DFT results

r²SCAN+rVV10 predicts that Pt2TeSe4 (space group Pm, no. 6) has a net magnetic moment μ of 0.00 μ_B/atom.